Calculated properties

With HISS, we obtain for HfVSi$_2$O$_7$ [#5] a total magnetic moment per atom of 0.27 μB per atom.
With GW (G0W0@HSE06), we obtain for KAg$_2$YCl$_6$ [#148] a theoretical E$_{gap}$ of 5.94 eV.
Calculations on BaPtAl3 [I4mm] (on the lattice of BaPtSi3) with r²SCAN yield a mean nearest-neighbour distance of 2.621 Å and a d$_{avg}$ (Al site to first-shell neighbours) of 2.590 Å.
With r²SCAN, we obtain for TaAu$_3$Al$_2$ [#123] a mean atomic volume of 16.4 Å^3/atom.
With LAK, we obtain for Mn$_2$FeNi [#25] (at a pressure of 4 GPa) an average DOS within approximately ±0.2 eV of the Fermi level of 1.053 states/eV per atom and a Fermi-surface average of v$_F$ of 2.252 10⁵ m/s.
With r²SCAN, we obtain for K2MoOBr5 [I4mm] a lowest zone-center optical phonon frequency (negative if imaginary) of -33.68 cm^-1.
With OFR2, we obtain for WCuIrRh [#22] an average DOS within approximately ±0.4 eV of the Fermi level of 0.465 states/eV per atom.
Calculations on chalcopyrite MgSnP$_2$ with TASK yield a theoretical E$_g$^dir of 2.528 eV.